Calculated properties

cubic Ca₃Cu₄Ga₄ (space group No. 217); HISS; calculated band gap 0.0 eV
tetragonal BaAu₂Ga₂ (space group No. 139), Pd-for-Au substitution (PdAu), sublattice concentration 1/10; hybrid DFT (HSE06); substitution energy -0.4 eV
monoclinic HgZn₃Te₄ (space group No. 6), Bi-for-Te substitution (BiTe) (site 1 of 4), sublattice concentration 1/16; DFT (r2SCAN); lattice constant a 7.271 Å; lattice constant b 4.367 Å; lattice constant c 7.624 Å; mean distance from the doped site to its 4 nearest neighbours 2.664 Å; change in volume per atom 0.261 %
monoclinic Pb₂CdO₂I₂ (space group No. 12), sheet, 2-layer-thick film; r²SCAN+rVV10; cleavage energy 0.4 J/m2
tetragonal Sr₂MgZnBi₄(100) slab (space group No. 119), thickness t = 4.5 Å; hybrid DFT (HSE06); ionization energy 4.3 eV
monoclinic Ti₅VPb₂O (space group No. 8); r²SCAN-L (remark: doubtful: it includes the strain energy of another functional's geometry); energy of mixing from Ti6Pb2O and V6Pb2O in the P-3m1 structure -4.606 meV/atom
orthorhombic Sr₂Pt₄Ga₃Bi (space group No. 21); BLYP; density of states within about 0.4 eV of the Fermi level 0.442 states/eV per atom
tetragonal HfSb₂ (space group No. 129); DFT (PBEsol) (remark: doubtful); density of states within about 0.4 eV of the Fermi level 0.352 states/eV per atom
tetragonal MgZn₂WN₄ (space group No. 121); DFT (r2SCAN); volume 12 Å³/atom
monoclinic NiV₂O₆(001) slab (space group No. 15), thickness t = 10.6 Å; r²SCAN+rVV10 (remark: doubtful: it includes the strain energy of another functional's geometry); surface energy 1.1 J/m2
orthorhombic Sc₅Te₂ (space group No. 63), neutral Te interstitial (Teᵢ), calculated in a cell of 28 atoms; hybrid DFT (HSE06); density of states within about 0.4 eV of the Fermi level 0.647 states/eV per atom
tetragonal NbCo₃Al₂ (space group No. 123); hybrid DFT (HSE06); density of states within about 0.4 eV of the Fermi level 0.357 states/eV per atom
Mn4Ir2Rh4Pt2Al3Ga (space group Fmm2); SevenNet-0 (machine-learned potential); volume 14 Å³/atom
Zn2SiGeP3Sb (space group P1); r²SCAN+rVV10; volume 21 Å³/atom
tetragonal HfZrAg₂ (space group No. 99), Nb-for-Zr substitution (NbZr), 25% Nb-doped; AM05; density of states within about 0.4 eV of the Fermi level 0.548 states/eV per atom
cubic Ta₃Pd (space group No. 223); DFT (PBEsol) (remark: doubtful: the average over energy may be far from the value at the Fermi level itself, and can even change the other way); density of states within about 0.4 eV of the Fermi level 0.990 states/eV per atom
tetragonal FrRb₂TaTe₄ (space group No. 121); PET-MAD-S 1.6+D3(BJ) (machine-learned potential) (remark: without LO-TO splitting); top optical phonon 213 cm-1
LaAg2Zn (space group R-3m), (11-20) surface, 9.1 Å film; optPBE-vdW (remark: doubtful: it includes the strain energy of another functional's geometry); surface energy 0.9 J/m2
monoclinic YCoF₅ (space group No. 15), O-for-F substitution (OF) (2-fold site), sublattice concentration 1/20; HSE12s (remark: doubtful); calculated widest gap near the Fermi level 4.044 eV
rhombohedral Mg₂IrCuO₆ (space group No. 146), Cd-for-Cu substitution (CdCu), sublattice concentration 1/4; DFT (r2SCAN); lattice constant a 5.133 Å; lattice constant c 13.75 Å; mean distance from the doped site to its 6 nearest neighbours 2.218 Å; change in volume per atom 3.093 %
rhombohedral Ti₄Co₃Pd (space group No. 166), neutral Pd vacancy (VPd), calculated in a cell of 32 atoms; PBEsol+DMFT; largest lasting moment of a d shell in the paramagnet 0.623 μB; largest instantaneous moment of a d shell 1.648 μB
SnGeSi4 (space group P3m1), neutral Si-on-Sn antisite (next to 3 Ge and 1 Si), 36-atom cell; hybrid DFT (HSE06); density of states within about 0.4 eV of the Fermi level 0.016 states/eV per atom
orthorhombic TiNi₃Si₄ (space group No. 26), neutral Ni vacancy (VNi) (12-fold site), calculated in a cell of 32 atoms; DFT (r2SCAN); mean outward shift of the defect site's first shell of neighbours -0.044 Å; largest shift of a host atom 0.156 Å
cubic HfWCr₄ (space group No. 216), neutral W vacancy (VW), calculated in a cell of 24 atoms; DFT (r2SCAN); mean outward shift of the defect site's first shell of neighbours 0.000 Å; largest shift of a host atom 0.112 Å
AgAsO3 (space group R-3); DFT-LDA (remark: doubtful: it includes the strain energy of another functional's geometry); energy of formation -1.2 eV/atom
tetragonal Ba₂Ag₃In₄Ga (space group No. 115), neutral Ba vacancy (VBa), calculated in a cell of 30 atoms; optB88-vdW; density of states within about 0.4 eV of the Fermi level 0.571 states/eV per atom
monoclinic Sc₅ZrP₆ (space group No. 12), neutral antisite Sc on the P sublattice (ScP) (site 2 of 2), calculated in a cell of 36 atoms; DFT (PBEsol); density of states within about 0.4 eV of the Fermi level 0.353 states/eV per atom
La5YAs6 (space group C2/m), (010) surface, 6.4 Å film; DFT-LDA; work function 3.4 eV
1T-TiS₂, sheet, 1-layer-thick film; DFT-LDA; cleavage energy 0.4 J/m2
hexagonal-diamond Ge (space group No. 194); sX-LDA; calculated gap between filled and empty levels 0.045 eV
monoclinic Mn₂Pd₆Ag(100) slab (space group No. 12), thickness t = 16.4 Å; DFT (r2SCAN) (remark: not the ground state); density of states within about 0.2 eV of the Fermi level 0.533 states/eV per atom; spin polarisation near the Fermi level -20.04 %; largest spin moment on one atom 4.394 μB
cubic NbCoSi (space group No. 216); DFT (PBEsol); hole mass (harmonic mean over directions) 0.543 m_e; shear modulus (Hill average) 114.4 GPa; Young's modulus (Hill average) 290.3 GPa; elastic constant C11 364.1 GPa; elastic constant C12 132.4 GPa; elastic constant C44 113.4 GPa